Simulation summary

Task: estimate the HSE06+rVV10 on r²SCAN+rVV10 geometries result for one Cd atom on a free-standing GaS monolayer missing one S atom from its upper face (at its adsorption site for approach from above, sheet supercell of 63 atoms).
Answer: E_HOMO − E_vac (atom side) -5.79 eV and lowest unoccupied molecular orbital (LUMO) energy with respect to the vacuum on the atom's side of the sheet -3.88 eV

Task: estimate the LC-ωPBE-D3(BJ)/SMD//B3LYP-D4 result for the aqueous cleavage of the Ge-O bond of Ge(OH)-OGeOH (a cluster model of GeO) by acid hydrolysis with H3O⁺ (3 further explicit waters, etchant at 1 mol/L, a second alternative to the lowest path found, associative path) (remark: this method missed its lab check).
Answer: maximum Gibbs energy rise from the reactants or any minimum to a later transition state at 25 °C 32.0 kJ/mol

Task: estimate the PBEsol at r²SCAN's lattice result for the C(O)-V(O) complex in HfO₂ in Pca2₁ (C1-symmetric defect at the 3-fold O site, q = +2).
Answer: C-O bond distance at the defect site 1.489 angstrom

Task: estimate the rev-vdW-DF2 result for the dissociation step *CH₃OH → *CH₃ + *OH on Br/Mo(321) with 6.3 Br atoms per nm² already on the surface (slab cell with a surface area of 1.11 nm²) (remark: this method missed its lab check on clean surfaces' barriers; a structure isn't fully relaxed; the layer rearranges into a higher form than its reference, and a lower one may exist; a lower path, on which other bonds change too, may exist; any barrier to entering the layer is left out).
Answer: apparent activation energy relative to the gas-phase reactant 0.27 eV

Task: estimate the result of a collision-limit estimate on ωB97M(2)//PBE0-D3(BJ) for the gas-phase reaction Sc(OMe)3 → Sc(OMe)2 + OMe (remark: not checked against measurements).
Answer: log10 k∞ (s⁻¹), upper bound, 200 °C -33.0, log10 k∞ (s⁻¹), upper bound, 300 °C -23.9 and log10 k∞ (s⁻¹), upper bound, 400 °C -17.6

Q: What does LAK on r²SCAN geometries give for a Ga atom (bonded to 4 O; to 5 O without the defect; 2.17 Å from the defect) at an O vacancy (charge +2; the missing O was bonded to 1 In and 2 Ga; nearest metals Ga at 2.2 Å, In at 2.2 Å, Ga at 2.8 Å, Zn at 3.0 Å and In at 3.1 Å) in a-InGaZnO (In:Ga:Zn = 2:3:1) (remark: such values missed their lab check; a learned potential made the glass)?
A: The NQCC C_Q for Ga-71 is 24.1 MHz.

Task: estimate the r²SCAN molecular dynamics result for the recoil ejection of O from the surface of bare (11̄02) surface of α-Al₂O₃ (1.22 nm² slab at 0 K, O launched at 13.66 eV along the outward normal from 0.92 Å below the top atom, 4 bonds to substrate Al, single run).
Answer: outward normal displacement of O at t = 4.26 fs 0.54 angstrom, outward normal displacement of O at t = 8.84 fs 1.07 angstrom, outward normal displacement of O at t = 13.08 fs 1.52 angstrom, outward normal displacement of O at t = 18.97 fs 2.05 angstrom, outward normal displacement of O at t = 26 fs 2.58 angstrom and outward normal displacement of O at t = 32.81 fs 3.03 angstrom

Q: What does PBEsol with a finer k-mesh on r²SCAN+rVV10 geometries give for a polar Pca2_1 ZrO₂(001) slab between the N faces of two TiN(111) electrodes shorted together (8 cation layers, rock-salt TiN strained to match the film, abrupt interfaces, single domain, polarization referenced to cubic fluorite) (remark: the same calculation in r2SCAN+rVV10 missed its lab check; an electrode reconstructed; includes any change in the interface's bonding)?
A: The switching-induced shift of the electron injection barrier (P away from minus toward the electrode) is -1.52 eV.

Task: estimate the HSE06 on r²SCAN geometries result for an H atom (neighbours Zn at 1.72 Å (which has 4 O), Ga at 1.79 Å (4 O); nearest O at 2.42 and 2.54 Å) at an O vacancy holding one H (charge -1; as H on metal; the missing O was bonded to 2 Ga and 1 Zn; nearest metals Ga at 1.6 Å, Ga at 1.6 Å, Zn at 2.3 Å, Ga at 2.9 Å and Ga at 3.1 Å) in a-GaZnO (Ga:Zn = 5:1) (remark: such values missed their lab check, which had only other elements; a learned potential made the glass; metals trap two of the electrons).
Answer: ²H C_Q -0.039 MHz and quadrupolar asymmetry parameter ηQ 0.45

Task: estimate the optB86b-vdW on r²SCAN geometries result for vacancy-assisted Sc migration in AlRu in Pm3̄m (from substitutional Sc on the Ru sublattice plus an Ru vacancy, the most stable pair having Sc on an Al site) (remark: not checked against measurements; the host rearranges differently round the pair and the lone vacancy).
Answer: solute–vacancy binding energy (positive = attractive) 0.11 eV

Task: estimate the r2SCAN result for interstitially incorporated Sn in amorphous ZrB₂ (initial guess: largest voids, structure relaxed, mean across sites) (remark: not checked against measurements; a learned potential made the glass).
Answer: dissolution energy relative to bulk Sn 1.93 eV

Task: estimate the transition-state theory on PBEsol result for a Ta adatom on Au(111) (remark: the same calculation in r2SCAN+rVV10 missed its lab check on barriers; the adatom is metastable, as it's lower once it enters or rearranges the surface; the prefactor is assumed, and may be tenfold off).
Answer: single-path hopping rate in the most favourable direction at 25 °C 1.4e+11 s⁻¹ and single-path hopping rate in the most favourable direction at 100 °C 3.8e+11 s⁻¹

Task: estimate the r²SCAN+rVV10 result for the band of the bend of CH bonded to two C and Ru (mixed with the C-C stretch of CH bonded to two C and Ru; the highest in wavenumber of 6 such; 2 modes per cell) at the reacting site before the step C5H5* → C5H4* + H* (earlier: Cp is adsorbed alone) on clean (0001) surface of ruthenium (1.0 nm² per periodic cell) (remark: not checked against measurements).
Answer: IR band intensity per simulation cell (electric field along the surface normal) 0.0 km/mol

Q: What does optB86b-vdW on r²SCAN geometries give for vacancy-assisted W migration in RuSi in Pm3̄m (on the Si sublattice, in a pair with one Si vacancy) (remark: the same calculation in r2SCAN missed its lab check; may not be converged with the cell's size; an upper bound)?
A: The activation energy of diffusion at a fixed vacancy concentration is 2.99 eV.

Q: What does r²SCAN+rVV10 give for the etch step HCl(g) → Cl (on 1 Zr) + H (on 1 O) (HCl splitting its H-Cl bond, starting over Zr and O) on hydroxylated m-ZrO₂(1̄11), 2.3 terminal OH, 2.3 bridging OH and 2.3 H₂O nm⁻² (A_cell = 1.33 nm²)?
A: The zero-point contribution to the adsorption energy of the reactant is 0.04 eV and the zero-point vibrational energy (ZPVE) contribution to the reaction energy from isolated reactants to product is 0.14 eV.

Q: What does HSE06 give for O on As's site next to Sn on Ga's site in zinc-blende GaAs in F-43m (charge +1, spin 1/2, about C3v symmetry, nucleus: O with 3 Ga at 2.02 to 2.03 Å, part of the defect, 2.97 Å from the atom with the most spin) (remark: this charge is never the stable one)?
A: The principal component of A(¹⁷O) with the smallest absolute value is -71.2 MHz, the intermediate-magnitude principal value of the ¹⁷O hyperfine tensor is -71.2 MHz, the largest-magnitude principal value of the ¹⁷O hyperfine tensor is -103 MHz and the core-polarization contribution to the ¹⁷O isotropic hyperfine coupling constant is 8.12 MHz.